First-principles data

- hexagonal CaCdPH (space group P6_3mc), V_Cd×, 32-atom cell: HSE06 (remark: doubtful: the moment doesn't fit the electron count, so bands are partly filled on this k-mesh) calculated largest gap near E_F 1.470 eV, calculated electronic gap between occupied and empty levels 0.000 eV, total spin moment per cell 0.750 μB, largest atomic spin magnetic moment 0.271 μB